Formula & System & Functional & Remark & Infrared intensity (per cell, field normal to the surface) [km/mol] \\
\hline
p(2×2)-O on Ru(0001) at a quarter monolayer in hcp hollows & band of the Pt-C stretch of CH3 bonded to Pt (one mode per cell) at the reacting site after the step Pt(MeCp)Me3 → Pt(MeCp)Me2* + Me*, slab model with a cell area of 1.0 nm² & DFT-PBEsol & not checked against measurements; the product may have lower forms & 0.1 \\